## SnPb4STe4 [R3m, rhombohedral]
DFT-LDA results
remark: doubtful
directional harmonic mean hole mass ⟨1/m_h*⟩⁻¹: 0.080 m_e

## cubic perovskite PbZrO3
AM05 results
remark: doubtful
directional harmonic mean hole mass ⟨1/m_h*⟩⁻¹: 1.573 m_e

## CuInBr4 [C2/m]
GLLB-SC results
remark: doubtful
directional harmonic mean hole mass ⟨1/m_h*⟩⁻¹: 1.685 m_e

## BN [P63/mmc]
DFT-LDA results
remark: doubtful
directional harmonic mean hole mass ⟨1/m_h*⟩⁻¹: 1.093 m_e

## TiO2 [Fm-3m, cubic], on the lattice of HfO2
r2SCAN+SOC results
directional harmonic mean hole mass ⟨1/m_h*⟩⁻¹: 0.573 m_e
observed: unstrained TiO2 (anatase, I41/amd): hole mass 0.8 m_e

## ScBi2FeO6 [R3]
GGA-PBE results
remark: doubtful
directional harmonic mean hole mass ⟨1/m_h*⟩⁻¹: 3.086 m_e

## ordered W0.5Mo0.5Se2 [C2/m, monoclinic], -4.5% uniaxial strain along [010]
GFN1-xTB (tight binding) results
directional harmonic mean hole mass ⟨1/m_h*⟩⁻¹: 0.591 m_e
total energy per atom referenced to zero strain: 20.96 meV/atom
uniaxial stress σ (positive in tension): -8.225 GPa

## Cd2ZnSSe2 [I-4m2, tetragonal]
GGA-PBE results
directional harmonic mean hole mass ⟨1/m_h*⟩⁻¹: 0.206 m_e
G_H: 19.19 GPa
aggregate Young's modulus Y (VRH): 51.18 GPa
elastic constant C11: 81.81 GPa
elastic constant C12: 27.10 GPa